When P on O's site in bixbyite In2O3 (Ia-3) (charge +2, spin 1/2, about C1 symmetry, nucleus: In with 5 O at 2.11 to 2.23 Å and 1 P at 2.74 Å, 2.74 Å from the atom with the most spin) is calculated with HSE06 (remark: this charge is never the stable one; the isotropic part lacks core polarization), the smallest-magnitude principal value of the ¹¹⁵In hyperfine tensor is -22.1 MHz, the principal ¹¹⁵In hyperfine coupling constant of intermediate magnitude is -25.4 MHz and the ¹¹⁵In hyperfine A-tensor eigenvalue with the largest absolute value is 40.8 MHz.